Computed values

post-reaction complex in the gas-phase reaction of Al(CH3)3 with Si(NH2)4 to give Al(CH3)2(NH2) and Si(CH3)(NH2)3, singlet; second reactant: a molecular model of an amino group; surface modeled: silicon nitride | ωB97M-V//ωB97X-D3(BJ) (remark: not checked against measurements) | H − H(separated reactants) at 298 K -124.7 kJ/mol
*CH3CH2CH2 → *CH3CHCH2 + *H over Rh(211) | rev-vdW-DF2 (remark: this method missed its lab check) | activation energy from the adsorbed reactant 0.10 eV
gas-phase formation of SiHCl2CH3 and AlH(CH3)2 from SiH2Cl2 and Al(CH3)3 via ligand exchange | ωB97M-V//ωB97X-D3(BJ) (remark: not checked against measurements) | ΔHr(T = 298 K) -16.0 kJ/mol | Gibbs free energy of the products relative to the reactants at 100 °C and 1 bar -18.7 kJ/mol | Gibbs free energy of the products relative to the reactants at 200 °C and 1 bar -19.8 kJ/mol | Gibbs free energy of the products relative to the reactants at 300 °C and 1 bar -21.0 kJ/mol | Gibbs free energy of the products relative to the reactants at 400 °C and 1 bar -22.3 kJ/mol
a-HfO2 (6.7 OH/nm²), reaction C5H13O2Si* + H2O → C5H14O3Si + H* at a full inhibitor layer of trimethoxy(propyl)silane (bound by Si(nPr)(OMe)3 + H* → SiC5H13O2* + CH4O; 2.5 per nm²), 1.19 nm² cell | HSE06-D3(BJ)//r2SCAN+rVV10 (remark: r2SCAN+rVV10 missed its lab check on layers' densities and losses; one patch of a glass that a learned potential made) | reaction energy from the separated reactants to the adsorbed products -0.11 eV | ΔE, separated reactants → separated products 1.20 eV | by-product desorption energy 1.30 eV
bare TiN(100) versus amorphous Si3N4 with 4.3 NH2 and 4.3 NH per nm², initial uptake of bis(ethylcyclopentadienyl)ruthenium after the inhibitor pyridine (100 Pa; a full layer wherever it stays), precursor at 10 Pa | transition-state theory on optB88-vdW//r2SCAN+rVV10 (no better than guessing on published processes) (remark: r2SCAN+rVV10 missed its lab check on sticking probabilities; first steps on ideal surfaces, not a film's selectivity; one patch of a glass that a learned potential made; the slab has a lower form; this approach missed its lab check on selectivity; uptake on Si3N4 is rough; uptake on TiN(100) may be too low) | log₁₀ of the uptake selectivity ratio, TiN(100) over Si3N4, at 150 °C -74.6 | log₁₀ of the uptake selectivity ratio, TiN(100) over Si3N4, at 250 °C -60.3 | log₁₀ of the uptake selectivity ratio, TiN(100) over Si3N4, at 350 °C -50.5
atomic Al on the Al-terminated NiAl(100) surface, 1.0 nm² cell | rev-vdW-DF2 | work function of the adsorbate-covered surface at 1.0 per nm² 4.27 eV | average QTAIM (Bader) charge per adsorbate at 1.0 nm⁻² -0.06 e | work function of the adsorbate-covered surface at 4.0 per nm² 4.29 eV | average QTAIM (Bader) charge per adsorbate at 4.0 nm⁻² -0.09 e | work function of the adsorbate-covered surface at 6.0 per nm² 4.35 eV | average QTAIM (Bader) charge per adsorbate at 6.0 nm⁻² -0.05 e
a Si dangling bond (backed by two C and one N) near the interface of nitrided SiO2 on 4H-SiC(11-20), 0.6 Å into the 4H-SiC from interface 2, total charge 0, reaction: Si• + H2O → Si-OH + H | RPBE + transition-state theory with a kT/h prefactor (remark: one path at one site in one model; the bonds that change differ from those named; an end point may not be fully relaxed; not checked against measurements) | log10 of the reverse-reaction rate per second with zero-point vibrational energy correction, 125 °C 6.2 | log10 of the reverse-reaction rate per second with zero-point vibrational energy correction, 400 °C 9.1
bare Ru(0001), HfCl4 adsorbed on a full inhibitor layer of ethanol (bound by EtOH → C2H5O* + ½ H2; 5.7 per nm²), less one molecule per cell,, 1.57 nm² cell | r2SCAN+rVV10 (remark: the inhibitors move aside, over an unknown barrier) | shortest Hf–O distance between the molecule and an inhibitor (Hf in the molecule, O in the inhibitor) 2.07 Å | nearest-neighbour distance from the molecule's Hf to surface Ru 2.60 Å | vertical position of the precursor's Hf atom relative to the topmost non-hydrogen atom of the unperturbed layer, positive above -1.6 Å | net charge of the adsorbed molecule by Bader charge analysis -0.12 e
aqueous conversion of [Sn(NH3)2(H2O)2]²⁺ (distorted seesaw, singlet) to [Sn(NH3)2(H2O)]²⁺ (trigonal pyramidal, singlet), balanced by liquid water | r2SCAN-D4/SMD//B3LYP-D4 with no outer waters (remark: not checked against measurements) | standard Gibbs energy change at 25 °C 10.7 kJ/mol
fluorinated (10-10)-oriented wurtzite ZnO, fluorine areal density 11.9×10¹⁴ cm⁻², top Zn atom (originally bonded to 4 F and 1 O) carrying 1 NH3, 1.34 nm² cell | r2SCAN+rVV10 (remark: the surface is metastable, as it has a lower form) | Zn Bader charge 1.43 e | total ligand charge from Bader analysis 0.14 e | outward displacement Δz of the zinc atom 0.23 Å | bond length from the Zn atom to its nearest bonded surface atom 1.98 Å | residual coordination number of the Zn atom to the surface 4
cubic diamond (carbon), B–Mg defect pair (B_{C}–Mg_{C}), in its lowest form at each charge | DD-r2SCAN | trap level Et − Ev (0/−) 2.27 eV | pressure coefficient of the (0/-1) charge transition level with respect to the valence band edge 2 meV/GPa | ∂(E_CBM − ε(0/-1))/∂P 3 meV/GPa
the aqueous equilibrium [Si(OH)4] + HF ⇌ [SiF(OH)3] + H2O | ωB97M-V/SMD//B3LYP-D4 with 12 explicit outer waters (remark: not checked against measurements, and ωB97M-V/SMD's mean absolute error on binding constants is 1.8 log units) | log_10 K (25 °C) 2.5 | standard reaction Gibbs energy at 25 °C -14.4 kJ/mol
amorphous InGaZnO4 of low density (4.75 g/cm³), O atom (neighbours Zn at 1.92 Å (which has 3 O), Zn at 2.02 Å (4 O), Zn at 2.11 Å (4 O), In at 2.12 Å (5 O); 3.0 Å from the defect) at an O vacancy holding one H (charge +1; as H on metal; the missing O was bonded to 1 Ga and 2 Zn; nearest metals Ga at 1.8 Å, Zn at 2.1 Å, Zn at 2.8 Å, In at 3.1 Å and Ga at 3.7 Å) | r2SCAN ΔSCF (remark: not checked against measurements; a learned potential made the glass; without the cell's charged background, about 0.2 eV higher per unit of positive charge) | ΔBE(O 1s) relative to the O mean in the defect-free film 0.29 eV
rutile TiO2 with 6 Zr for Ti in 8 formula units, one quasi-random cell, stress-free, space group Cm, the ideal rutile cell's axes a ≤ b | PBEsol (remark: the same calculation in PBEsol on the r2SCAN+rVV10 structure missed its lab check) | high-frequency dielectric constant along a 5.31 | ε∞ (E ∥ b) 5.31 | ε∞ (E ∥ c) 6.11
gas-phase abstraction pathway from PtF6 + CH3 to PtF5 + CH3F | PBE0-D3(BJ)//ωB97X-D3(BJ) (remark: the same calculation in ωB97M-V missed its lab check on transition metals' reaction enthalpies; strong spin-orbit coupling is left out) | ΔHr(T = 298 K) -254.1 kJ/mol
aqueous cleavage of the Ge-S bond of Ge(OH)3-SGeH3 (a cluster model of sulfur-passivated germanium) by OH⁻, 3 further explicit waters, etchant at 1 mol/L, associative path | LC-ωPBE-D3(BJ)/SMD//B3LYP-D4 (remark: this method missed its lab check) | G(reactant complex) − G(separated reactants) at 25 °C -7.3 kJ/mol | Gibbs energy of activation Δ‡G for TS1 measured from the isolated reactants (formation of the Ge-O bond, 25 °C) 39.2 kJ/mol | relative Gibbs energy of the intermediate adduct (25 °C, separated reactants taken as zero) 1.2 kJ/mol | Gibbs energy of the Ge–S cleavage transition state (TS2) at 25 °C measured from the reactants at infinite separation 11.8 kJ/mol | free energy of the product complex with respect to the isolated reactants at 25 °C -17.4 kJ/mol
clean W(110), reaction HfCp(NMe2)3 → C11H22HfN3* + H* (by C-H scission; HfCp(NMe2)3 = (cyclopentadienyl)tris(dimethylamido)hafnium) at a full inhibitor layer of pyridine (bound by pyridine → C5H4N* + ½ H2; 4.7 per nm²), 1.48 nm² cell, gas at 10 Pa | transition-state theory on optB88-vdW//r2SCAN+rVV10 (remark: not checked against measurements; a product has no bond to the surface, and might desorb; with estimated vibrations) | log10 of the reverse rate constant in s⁻¹ at 250 °C -2.0
bulk Si (Fd-3m) containing Bi_Si defects at a site fraction of 0.463% (2.3×10²⁰ cm⁻³), periodic array of neutral dopants, at the undoped r2SCAN lattice, no spin-orbit coupling | LAK on r2SCAN geometries (remark: not checked against measurements) | electron Fermi energy referenced to the conduction band edge 0.119 eV
a-SiO2 (4.1 OH/nm²), reaction [C5H13O2Si]* + Ru(chd)(CO)3 → [C5H13O2Si]Ru(chd)(CO)2* + CO (Ru(chd)(CO)3 = tricarbonyl(1,3-cyclohexadiene)ruthenium) at a full inhibitor layer of trimethoxy(propyl)silane (bound by Si(nPr)(OMe)3 + H* → SiC5H13O2* + CH4O; 2.8 per nm²), less one molecule per cell,, 1.45 nm² cell, gas at 10 Pa | transition-state theory on ωB97M-V//r2SCAN+rVV10 (remark: not checked against measurements; an unconfirmed saddle; one patch of a glass that a learned potential made; the slab has a lower form; with estimated vibrations) | lg(k/s⁻¹) for the reaction starting from the adsorbed state, 250 °C -3.7
the gas-phase ion-pair formation e⁻ + GaH2(SiMe3) → GaH(SiMe3)⁺ + H⁻ + e⁻ | ωB97M-V//ωB97X-D3(BJ) (remark: not checked against measurements) | thermodynamic threshold (T = 0 K) 8.34 eV
Si(nPr)Cl3 adsorbed on bare β-Mo2N(001), coverage 0.69 per nm², intact | r2SCAN+rVV10 (remark: the surface is metastable, as it has a lower form; at best metastable, as a reacted form is lower in r2SCAN+rVV10; a bond of the surface opens) | deformation energy of the substrate 1.13 eV | adsorbate deformation energy 3.16 eV | adsorbate-surface interaction energy E_int at the adsorbed geometry -6.39 eV | adsorption energy contribution from nonlocal vdW correlation -0.74 eV
tBuOH adsorbed on Ir(111), with a quarter layer of O in fcc hollows (2×2), coverage 0.98 per nm², intact | r2SCAN+rVV10 (remark: not checked against measurements) | energy of adsorption, negative when adsorption is favorable -1.20 eV
gaseous CH2Br2, name: dibromomethane | ωB97M-V//ωB97X-D3(BJ) | Br 4p character of the vertically ionized orbital 100 % | RMS radius of the orbital vacated by vertical ionization 2.0 Å
antipolar orthorhombic (Pbca) Hf0.5Zr0.5O2 with Sc on 6.25% of the cation sites and compensating vacancies on 1.56% of the O sites, clamped to the polar phase's (111) plane at -1% biaxial strain, in its own lowest orientation, one quasi-random Hf15Zr15Sc2O63 cell | r2SCAN+rVV10 (remark: not checked against measurements) | shortest lattice parameter of the pseudocubic cell 4.996 Å | intermediate-length cell edge in the pseudocubic setting 5.067 Å | longest pseudocubic lattice constant 5.211 Å
product complex of the gas-phase silylation Ru(CH3)Cp(CO)2 + SiH4 → Ru(SiH3)(CH3)(CO)2 + CpH, singlet | ωB97X-D3(BJ) | d(H–C) for the bond formed by the reaction 1.10 Å | hydrogen-carbon bond order from Mayer analysis for the bond that the reaction forms 0.95
an isolated pair of neutral Cr and Fe atoms, lowest electronic state found, head-on collision, by centre-of-mass energy | scalar-relativistic Hartree-Fock (remark: not checked against measurements) | internuclear separation at closest approach for E = 3 eV 1.942 Å | internuclear separation at closest approach for E = 10 eV 1.517 Å | internuclear separation at closest approach for E = 30 eV 1.175 Å | internuclear separation at closest approach for E = 100 eV 0.903 Å | internuclear separation at closest approach for E = 300 eV 0.695 Å | internuclear separation at closest approach for E = 1000 eV 0.511 Å
amorphous In-Ga-Zn oxide (In:Ga:Zn = 1:2:1), O atom (of a hydroxyl; neighbours Ga at 2.07 Å (which has 5 O), In at 2.23 Å (6 O), In at 2.25 Å (5 O); H at 0.978 Å; 0.98 Å from the defect) at interstitial H (charge +1; as a hydroxyl; nearest metals Ga at 2.5 Å, In at 2.7 Å, Zn at 2.7 Å, In at 2.9 Å and Ga at 2.9 Å) | HSE06 ΔSCF on r2SCAN geometries (remark: a learned potential made the glass; without the cell's charged background, about 0.2 eV higher per unit of positive charge) | ΔBE(O 1s) relative to the O mean in the defect-free film 1.28 eV
Al-doped m-Hf0.5Zr0.5O2 (P21/c), 6.25 cat% Al, with 1.56% compensating O vacancies, clamped to the polar phase's (111) plane at +2% biaxial strain, in its own lowest orientation, one quasi-random Hf15Zr15Al2O63 cell | r2SCAN+rVV10 (remark: not checked against measurements) | energy relative to the polar orthorhombic Pca2_1 film 7.8 meV per formula unit
bare C54-TiSi2(001), surface Ti atom (bonded to 8 Si, and to C of the adsorbate; level with the adsorbate-free surface's top heavy atom; one of 2 alike) beside intact adsorbed C2H4, coverage 0.64 per nm² | r2SCAN+rVV10 (remark: the thin slab distorts; the surface is metastable, as it has a lower form) | minimum bond distance r_min(Ti–Si) 2.53 Å | distance from Ti to its farthest bonded Si neighbor 3.05 Å | Ti–C(ads) bond length 2.75 Å
interstitial F in amorphous In-Ga-Zn oxide (In:Ga:Zn = 10:1:1), at a site where it rests at charge -1 as a fluoride ion, with F bonded to Zn at 2.10 Å, In at 2.17 Å, In at 2.35 Å, Fermi level at the conduction band minimum, against ½F2 | DD-PBE0 (remark: a learned potential made the glass; not checked against measurements; one site in one model) | energy required to form the defect in charge state -1 -3.10 eV
bare RuAl(110), F atom (in C2H6FSi; bonded to Si, and to Ru of the surface) of reacted SiMe3F (split into C2H6FSi (on Ru) and CH3 (on Ru)), coverage 1.00 per nm² | r2SCAN ΔSCF on r2SCAN+rVV10 geometries (remark: not checked against measurements; other products may be lower) | core-level F 1s binding-energy shift (relative to F bonded to Si in gaseous SiMe3F, after adding the adsorbate-free surface's work function) -2.01 eV | initial-state part of the F 1s shift (relative to F bonded to Si in gaseous SiMe3F, after adding the adsorbate-free surface's work function) 1.10 eV | final-state (screening) part of the F 1s shift (relative to F bonded to Si in gaseous SiMe3F, after adding the adsorbate-free surface's work function) -3.11 eV
AuAl (space group P21/m), N at an interstitial site (N_{i}), cell with β = 92° | r²SCAN | defect relaxation volume (240-site supercell) 12.5 Å³ | shortest defect–Al distance 1.83 Å | Q_Bader(N), defect atom -2.21 e